a 6-atom Re cluster on Ir(111) (lowest heaped or upright form) was studied in r2SCAN+rVV10, where its shortest Re-Re distance within the cluster equals 2.35 Å, its shortest distance to a surface Ir atom equals 2.53 Å, its net Bader charge on the cluster equals 1.66 e, its net Hirshfeld spin moment on the cluster equals 1.4 μB and its adhesion energy against the free cluster frozen in this shape (positive if bound) equals 19.54 eV.
Within r2SCAN+rVV10, Re_2 on clean β-Si₃N₄(0001) (minimum-energy surface-parallel geometry) (remark: the flat form may be barely stable, or a saddle; the surface is metastable, as it has a lower form) is found to have a shortest Re-Re distance within the cluster of 2.26 Å, a shortest distance to a surface N atom of 1.90 Å, a net Bader charge on the cluster of 0.76 e, a net Hirshfeld spin moment on the cluster of 0.6 μB and an adhesion energy against the free cluster frozen in this shape (positive if bound) of 8.70 eV.